β-lead dioxide, -3% uniaxial strain along [001] by PW91 → energy relative to the unstrained cell 6.567 meV/atom, uniaxial stress, positive in tension -4.574 GPa
monoclinic InGa2AlO6 in Cm, +0.8% biaxial strain in the (001) plane by DFT-PBE → energy relative to the unstrained cell 1.379 meV/atom, mean in-plane stress, positive in tension 2.288 GPa
B33 ZrNi, -1.6% biaxial strain in the (001) plane by EAM (force field) (remark: doubtful: it relaxed to a cell whose proportions differ from the given one's by over 8%) → energy relative to the unstrained cell 4.931 meV/atom, mean in-plane stress, positive in tension -3.263 GPa
Hf3ZrO8 in P-42m, +2% uniaxial strain along [001], other dimensions held by DFT-PBE → energy relative to the unstrained cell 3.248 meV/atom, uniaxial stress, positive in tension 4.634 GPa
MgZnO2 in R3m, +2.4% biaxial strain in the (0001) plane, other dimensions held by DFT-PBEsol → energy relative to the unstrained cell 12.33 meV/atom, mean in-plane stress, positive in tension 6.899 GPa
Ga3AlN4 in P3m1, -1.5% uniaxial strain along [0001] by GFN1-xTB (tight binding) → energy relative to the unstrained cell 1.590 meV/atom, uniaxial stress, positive in tension -2.658 GPa
monoclinic TaW2Mo2 in C2/m, -0.8% biaxial strain in the (001) plane by PET-OMat-S (machine-learned potential) → energy relative to the unstrained cell 2.523 meV/atom, mean in-plane stress, positive in tension -3.071 GPa
orthorhombic In2GaSb2Bi in Imm2, -3% uniaxial strain along [001] by PET-OMat-S (machine-learned potential) → energy relative to the unstrained cell 3.175 meV/atom, uniaxial stress, positive in tension -0.927 GPa